First-principles data

intermetallic NiCu3Be4 in I4/mmm by r²SCAN, from the optical spectrum -> Drude plasma energy ħω_p 8.54 eV